reaction Rh(cod)(Cp)* → Rh(cod)* + (Cp)* on Rh(111) precovered with 7.6 CO per nm², 1.57 nm² cell, cod: 1,5-cyclooctadiene
functional: harmonic transition-state theory on r²SCAN+rVV10//rev-vdW-DF2
remark: the same calculation in rev-vdW-DF2 missed its lab check on clean surfaces' barriers; the path may rise further; any barrier to entering the layer is left out; only an estimate, as no saddle converged; the slab's lower magnetic state isn't used; may be too fast, as any rise to the separated fragments isn't counted
decadic logarithm of the reactive sticking coefficient at 300 °C in the absence of blocking by the layer: 0.0

HfZrO$_4$ (Pc, no. 7), vacancy-W pair (Va$_{\mathrm{Hf}}$–W$_{\mathrm{Hf}}$), polar orthorhombic phase, Hf and Zr in alternate (001) planes, charge -3, spin 1/2, about C1 symmetry, nucleus: W with 7 O at 1.82 to 2.32 Å, part of the defect and with the most spin
functional: PBEsol on HSE06 geometries
∫(ρ↑ − ρ↓) dV over the atom's Voronoi cell: 0.657 electrons

rupture of the Zr–O bond of Zr(OH)$_3$-OZr(OH)$_3$ (a molecular model of ZrO$_2$) on attack by acetic acid in water, 3 additional explicit H₂O, etchant at 1 mol L⁻¹, path starting with binding of the new group at the metal center
functional: ωB97M-V/SMD//B3LYP-D4
remark: this method missed its lab check; the metal has fewer neighbors than in many solids, so may react far more easily than its film; the metal may hold too few waters; ωB97M-V's barriers on metals are below measured ones; forms with a further bridge, which can be much lower, were left out
effective activation Gibbs energy at 25 °C (maximum rise above the lowest preceding minimum, reactants included): 49.9 kJ/mol
log10(k$_{Eyring}$/s⁻¹) per bond at 25 °C with 1 mol/L etchant: 4.1

Al(CH$_3$)$_2$(ads) on (Al,Ni)-terminated NiAl(110) with CH$_2$CHCH$_2$(ads) already present at 3.2 nm⁻², 0.94 nm² surface supercell
functional: rev-vdW-DF2
remark: this method missed its lab check on clean surfaces
formation energy E$_f$ with respect to solid aluminum and gaseous CH$_4$ and H$_2$: 0.40 eV
E$_{ads}$ − E$_{ads}$(clean surface), positive if weaker: 0.19 eV

c-Si, Te-Ge pair (Te$_{\mathrm{Si}}$–Ge$_{\mathrm{Si}}$), charge +1, spin 1/2, about C3v symmetry, nucleus: Si with 3 Si at 2.33 to 2.34 Å and 1 Te at 2.64 Å, 4.39 Å from the atom with the most spin, mean of 3 alike
functional: HSE06
remark: probably depends on the cell's size; sensitive to the k-mesh; the isotropic part lacks core polarization
²⁹Si A-tensor principal component of least magnitude: -0.04 MHz
²⁹Si A-tensor principal component of second-largest magnitude: -0.07 MHz
²⁹Si HF tensor principal value A$_{ii}$ (largest in magnitude): -26.4 MHz

otherwise clean GaAs(111)B-2×2, reaction C(CH3)3* → H* + CH2C(CH3)2(g) (β-hydride elimination; the group's β H atom goes to the As atom that bore the alkyl) at two atoms of one trimer (As-C(CH3)3 and bare As), surface cell area 1.66 nm²
functional: transition-state theory on HSE06-D3(BJ)//r²SCAN+rVV10
remark: not checked against measurements; other bonds change too
log10 of the rate constant in s⁻¹ from the start of the path at 400 °C: 5.0
log10 of the rate constant in s⁻¹ from the start of the path at 550 °C: 6.8
log10 of the rate constant in s⁻¹ from the start of the path at 700 °C: 8.0

alpha-quartz GeO$_2$ (P3$_1$21, no. 152), vacancy-Hf pair (Va$_{\mathrm{Ge}}$–Hf$_{\mathrm{Ge}}$), most favourable atomic arrangement for each defect charge
functional: HSE06
remark: the supercell may bias an open shell's anisotropy; depends on the cell's size; not checked against measurements
Fermi level above E$_V$ at which the stable charge state changes between 0 and -1, for a hydrostatic volume change of -1.5%: 2.891 eV
Fermi level above E$_V$ at which the stable charge state changes between 0 and -1, for a hydrostatic volume change of +1.5%: 2.737 eV
thermodynamic transition level ε(0/-1) relative to the valence band maximum under -2% biaxial strain in the (001) plane: 3.179 eV
thermodynamic transition level ε(0/-1) relative to the valence band maximum under +2% biaxial strain in the (001) plane: 2.432 eV
(0/-1) charge transition level above the VBM at -1% strain under uniaxial stress along [100], most favorable defect orientation: 2.865 eV
(0/-1) charge transition level above the VBM at +1% strain under uniaxial stress along [100], most favorable defect orientation: 2.715 eV

cubic Y$_2$O$_3$ (Ia$\bar{3}$, no. 206), vacancy-Al pair (Va$_{\mathrm{O}}$–Al$_{\mathrm{Y}}$), charge +2, C1 symmetry, atom: the defect's Al, with 4 O as neighbours
functional: r²SCAN
remark: the structure may be metastable in r2SCAN
highest single-atom vibrational wavenumber with all other atoms frozen: 501 cm⁻¹
second-highest vibrational wavenumber from the single-atom partial Hessian (all other atoms frozen): 472 cm⁻¹
lowest vibrational wavenumber from the single-atom partial Hessian (all other atoms frozen): 382 cm⁻¹

hydroxylated rutile SnO$_2$ (110) surface with terminal and bridging OH densities of 4.7 and 4.7 nm⁻² respectively, reaction OH* + phenol → OPh* + H2O (surface group's replacement), surface cell area 1.29 nm²
functional: r²SCAN+rVV10
remark: not checked against measurements; sensitive to the slab's thickness
activation barrier from the adsorbed state: 1.23 eV
ΔE$_{TS}$ with reactants at infinite separation as reference: 0.35 eV
activation energy of the reverse reaction starting from the adsorbed products: 1.05 eV
overall kinetic barrier for reaction and desorption (largest cumulative climb between any state and a later one): 1.23 eV

amorphous ternary oxide containing indium and gallium in a mole ratio of 2 to 1, O atom (neighbours In at 2.07 Å (which has 5 O), In at 2.11 Å (7 O), In at 2.27 Å (7 O), In at 2.42 Å (6 O)), no defects, quench #5, broadening = 1 eV, energy calibrated to expt. ZnO peak
functional: r²SCAN with half a core hole
remark: not checked against measurements; a learned potential made the glass
X-ray absorption cross-section σ at O K-edge peak 1 of 3: 1.04 Mb
O K-edge absorption cross section at the 2nd of 3 peaks: 0.95 Mb
absolute height of the 3rd of 3 oxygen K-edge absorption peaks: 0.58 Mb

gas-phase protolysis Rh(MeCp)(chd) + HCOOH → Rh(HCOO)(chd) + MeCpH, MeCpH: 1-methylcyclopentadiene, chd: 1,3-cyclohexadiene
functional: transition-state theory with Eckart tunneling on ωB97M-V//ωB97X-D3(BJ)
remark: this method missed its lab check on rates
log10 of the high-pressure-limit rate constant (cm³ molecule⁻¹ s⁻¹) at 100 °C: -30.6
log10 of the high-pressure-limit rate constant (cm³ molecule⁻¹ s⁻¹) at 200 °C: -27.4
log10 of the high-pressure-limit rate constant (cm³ molecule⁻¹ s⁻¹) at 300 °C: -25.2
log10 of the high-pressure-limit rate constant (cm³ molecule⁻¹ s⁻¹) at 400 °C: -23.7

InAl3P4 (P-43m), Fe on Al's site, an ordered alloy, in the growth that favours it most, with chemical potentials relative to the elements of -0.14 eV for Fe and -0.74 eV for Al
functional: r²SCAN with HSE06 band edges
remark: not converged with the cell's size; not checked against measurements
formation energy at the VBM for charge state +1: 1.40 eV